Sr6CaHf(BO3)6 (R-3), boron vacancy (VB), defect formation energy minimized over growth conditions | r2SCAN with HSE06 band edges (remark: further charges may be stable) | defect formation energy with EF halfway between the VBM and CBM: 2.30 eV
stannite-type Cu2FeSnSe4, (001) face, outermost layer a half layer of Cu, subsurface 2 Se, from the bulk band edges | HSE06 | electron affinity χ: 4.33 eV
rock-salt ZrC (Fm-3m), neutral carbon vacancy (VC), C-rich | r2SCAN | defect formation enthalpy ΔHf: 1.25 eV
hexagonal Dy2O3, (01-11) face, outermost layer O, subsurface Dy | r2SCAN | surface energy per unit area: 1.08 J/m²
C2H6KN4O4P (Fdd2), (110) face, outermost layer H, subsurface O, N, C (out of CH2), 2 H (out of CH2), H, ON, OH2, 2 N and O, from the bulk band edges | HSE06 | electron affinity χ: 0.61 eV
bixbyite In2O3, zinc hopping between interstitial positions, +2 charge state | RPA+ on HSE06's orbitals (remark: this method missed its lab check) | activation energy for 3D migration: 0.52 eV
AgHg2BS4 (Pmn21), S on B's site | HSE06 (remark: further charges may be stable) | trap level Et − Ev (3+/+): 0.64 eV | trap depth Ec − Et (3+/+): 1.01 eV | trap level Et − Ev (+/0): 1.05 eV | trap depth Ec − Et (+/0): 0.59 eV | trap level Et − Ev (0/−): 1.06 eV | trap depth Ec − Et (0/−): 0.58 eV
ordered BeSnAs1.5P0.5 (C2), aluminum-on-tin substitution (AlSn) | r2SCAN with HSE06 band edges | trap level Et − Ev (0/−): 0.03 eV | trap depth Ec − Et (0/−): 1.33 eV